DFT results

tetragonal Ca1 In1 [I4/mmm] by r²SCAN -> 1D u_rms(Ca) at 298 K 0.116 Å, 1D u_rms(In) at 298 K 0.117 Å
SrPt2O6 [P-31m] by r²SCAN -> mean phonon frequency ⟨ω⟩ for Sr atoms 118 cm⁻¹, mean phonon frequency ⟨ω⟩ for Pt atoms 193 cm⁻¹, mean phonon frequency ⟨ω⟩ for O atoms 448 cm⁻¹